First-principles data

L12 Cu3Al in Pm-3m
functional: r2SCAN
magnetic moment per atom: 0.00 μ_B/atom

BiSnLa in Cmcm
functional: PBEsol
magnetic moment per atom: 0.00 μ_B/atom

ZrMgO3 in R3c
functional: r2SCAN
magnetic moment per atom: 0.00 μ_B/atom

cementite (Fe3C) in Pnma
functional: r2SCAN
magnetic moment per atom: 1.75 μ_B/atom
expt.: saturation moment per atom 1.2 μB (cementite, 291 K, average per Fe atom at 18 C)

cubic TaN
functional: r2SCAN
magnetic moment per atom: 0.00 μ_B/atom

VTi3C4 in Cmmm
functional: r2SCAN
magnetic moment per atom: 0.00 μ_B/atom

Co3MnGe2 in P-3m1
functional: r2SCAN
magnetic moment per atom: 1.01 μ_B/atom

MoCoP in Pnma
functional: r2SCAN
remark: the magnetic order is undecided
magnetic moment per atom: 0.05 μ_B/atom

Mg3Se2S in Cmc2_1
functional: r2SCAN
magnetic moment per atom: 0.00 μ_B/atom

Co7Fe3 in C2/m
functional: r2SCAN
magnetic moment per atom: 2.20 μ_B/atom

NiGeTeO6 in P42nm
functional: r²SCAN+U
magnetic moment per atom: 0.00 μ_B/atom

monoclinic TaRbO3
functional: r2SCAN
magnetic moment per atom: 0.00 μ_B/atom

chalcopyrite ZnSiAs2 in I-42d
functional: r2SCAN
magnetic moment per atom: 0.00 μ_B/atom

Al2Er6Ge7 in C2/m
functional: r2SCAN
remark: 4f moments left out
magnetic moment per atom: 0.00 μ_B/atom

Sn2CuSb3 in P3m1
functional: r2SCAN
magnetic moment per atom: 0.00 μ_B/atom

ReSc3O in C2/m
functional: r2SCAN
magnetic moment per atom: 0.00 μ_B/atom

PtFeNb6 in Pm-3
functional: r²SCAN+rVV10
magnetic moment per atom: 0.00 μ_B/atom

AlTi6Si in P-6m2
functional: r2SCAN
magnetic moment per atom: 0.00 μ_B/atom

In3La9O2 in P-3m1
functional: r2SCAN
magnetic moment per atom: 0.00 μ_B/atom

MnNi12Sb3 in P4/mmm
functional: r2SCAN
remark: the magnetic order is undecided
magnetic moment per atom: 0.41 μ_B/atom

Rh3Pt in I4/mmm
functional: r2SCAN
magnetic moment per atom: 0.00 μ_B/atom

HfMnGe in P-62m
functional: r2SCAN
magnetic moment per atom: 0.94 μ_B/atom

Ni3Y2B6 in Cmmm
functional: r2SCAN
magnetic moment per atom: 0.05 μ_B/atom

Nb3TaLi4O12 in R3
functional: r2SCAN
magnetic moment per atom: 0.00 μ_B/atom